Q: What does DFT-r2SCAN give for Ti2V4O13 [C2/m] (remark: the magnetic order is undecided)?
A: The net magnetic moment is 0.11 μB/atom.

Q: What does r²SCAN+rVV10 give for interstitial Ag in PbZn$_5$BeIn$_8$Se$_{20}$ [I$\bar{4}$, tetragonal]?
A: The volume that one added Ag atom takes up is 33.8 Å³ and the change of the cell's net moment with one Ag atom added is 0.98 μB.

Q: What does DFT-r2SCAN give for ZnSnO$_2$ [Pnnm, orthorhombic]?
A: The net magnetic moment is 0.00 μB/atom.

Task: estimate the DFT-r2SCAN result for LaTmO$_2$Te [I4mm, tetragonal].
Answer: volume 20.3 Å³/atom

Q: What does r²SCAN+U give for Sr$_{39}$LaCu$_{15}$CdO$_{64}$ [C2, monoclinic]?
A: The volume is 14.3 Å³/atom.

Q: What does DFT-r2SCAN give for CuZn$_{14}$Al$_9$V$_8$N$_{32}$ [P1, triclinic]?
A: The bulk modulus is 183 GPa.

Q: What does DFT-r2SCAN give for KNbO$_2$ (0001) [R3m, rhombohedral] (remark: may be polar)?
A: The surface energy is 0.50 J/m2.

Task: estimate the DFT-r2SCAN result for YCo$_3$GeB [P6/mmm, hexagonal] (remark: the magnetic order is undecided).
Answer: largest atomic moment 0.26 μB, magnetisation 0.00 T, size of the spin polarisation at Fermi level 0.00 % and lead of parallel spins over the best other order -3 meV per magnetic atom

Task: estimate the DFT-r2SCAN result for Ti$_3$Ta$_{18}$Nb$_3$Hg$_5$Cd [Cm, monoclinic].
Answer: density 14.31 g/cm³, energy above competing phases 52 meV/atom, cohesive energy 5.98 eV/atom and states at Fermi level 1.02 per eV per atom

Q: What does r²SCAN+rVV10 give for KNaGa$_2$Ti$_4$O$_{12}$ [C2/c, monoclinic]?
A: The density is 3.85 g/cm³, the energy above competing phases is 44 meV/atom and the cohesive energy is 5.96 eV/atom.

Q: What does DFT-r2SCAN give for V$_{15}$AlB$_{16}$ [Pmm2, orthorhombic]?
A: The shear modulus is 237 GPa and the Young's modulus is 554 GPa.

Task: estimate the DFT (LDA) result for Mg$_6$Nb$_{21}$C$_{26}$ [Fm$\bar{3}$m, cubic].
Answer: density 6.83 g/cm³, energy above competing phases 117 meV/atom and states at Fermi level 0.36 per eV per atom

Q: What does DFT-r2SCAN give for ScNbFeAl$_3$ (11$\bar{2}$3) [R3m, rhombohedral]?
A: The surface energy is 1.80 J/m2.

Q: What does DFT-r2SCAN give for Mg$_4$Ta$_3$Mo$_6$Ga$_2$C$_6$ [C2/m, monoclinic]?
A: The bulk modulus is 140 GPa.

Q: What does RPBE give for Ba$_3$Hf$_5$O$_{13}$ (0 0 1) [Pmma, orthorhombic]?
A: The adsorption energy of C by RPBE is 4.95 eV.

Q: What does DFT-r2SCAN give for Ag$_2$In$_8$As$_7$Te$_3$ [Cm, monoclinic]?
A: The net magnetic moment is 0.00 μB/atom.

Q: What does DFT-r2SCAN give for Pd$_{12}$Cu$_6$Al [R$\bar{3}$, rhombohedral]?
A: The bulk modulus is 177 GPa.

Task: estimate the DFT-r2SCAN result for Ti$_4$SiSb$_2$ [I4/mcm, tetragonal] (remark: the magnetic order is undecided).
Answer: net magnetic moment 0.00 μB/atom

Task: estimate the DFT-r2SCAN result for Lu$_7$ScHf$_6$N$_{14}$ [R$\bar{3}$, rhombohedral].
Answer: density 12.26 g/cm³, energy above competing phases -2 meV/atom, cohesive energy 7.04 eV/atom and states at Fermi level 0.20 per eV per atom

Task: estimate the RPBE result for ScNiB$_3$ (0001) [R$\bar{3}$m, rhombohedral].
Answer: adsorption energy of CO by RPBE -1.22 eV

Q: What does DFT-r2SCAN give for the (011) surface of Sn7Nb12O44 [P-1]?
A: The surface energy is 1.21 J/m2.

Q: What does DFT-r2SCAN give for LiRh$_4$InGa$_4$ (2 1 0) [P4/m, tetragonal] (remark: on (210), nearest to Li and Rh)?
A: The barrier to splitting gaseous H2 in r2SCAN is 0.28 eV, the barrier to splitting adsorbed H2 in r2SCAN is 0.39 eV and the transition-state energy for splitting H2 in r2SCAN is 0.28 eV.

Task: estimate the DFT-r2SCAN result for MgRhO$_3$ [R$\bar{3}$, rhombohedral].
Answer: largest atomic moment 0.53 μB, magnetisation 0.22 T, size of the spin polarisation at Fermi level 100 % and lead of parallel spins over the best other order 12.5 meV per magnetic atom

Task: estimate the DFT-r2SCAN result for Tl$_4$UO$_5$ [I4/m, tetragonal].
Answer: formation energy -1.82 eV/atom

Q: What does DFT-r2SCAN give for HfTi$_3$GeSi$_7$ (0 0 1) [P$\bar{1}$, triclinic] (remark: on (001), next to Hf, Si and Ti)?
A: The energy of N2's fragments side by side in r2SCAN is -1.43 eV.

Task: estimate the r²SCAN+rVV10 result for interstitial Cu in ordered In$_2$Se$_{2.5}$S$_{0.5}$ [I$\bar{4}$m2, tetragonal] (remark: may include the filling of a band).
Answer: binding energy of one added Cu atom 0.01 eV

Q: What does r²SCAN+U give for MgFeO2 [P21/c]?
A: The density is 4.75 g/cm³ and the energy above competing phases is 8 meV/atom.

Q: What does DFT-r2SCAN give for the (0001) surface of KN₄O₈Ti₈ [P3̄m1]?
A: The work function is 2.18 eV.

Task: estimate the HSE06, as a correction to r²SCAN result for a (0 0 1) slab of cesium hydrogen selenide (CsSeH) [Pnna, orthorhombic].
Answer: ionisation energy by HSE06 at the most stable face 4.79 eV and electron affinity by HSE06 0.91 eV

Experiment gives BiPO4 (P21/m) a density of 6.323 g/cm³.
Q: What does DFT-r2SCAN give for low-temperature monoclinic bismuth phosphate?
A: The density is 6.79 g/cm³, the energy above competing phases is -88 meV/atom and the cohesive energy is 4.93 eV/atom.

Task: estimate the r²SCAN+rVV10 result for LuSb3Se6 [P21/c].
Answer: bulk modulus 35 GPa

Q: What does DFT-r2SCAN give for ZnPSe$_2$S (0 0 1) [P$\bar{1}$, triclinic]?
A: The ionization energy is 6.20 eV.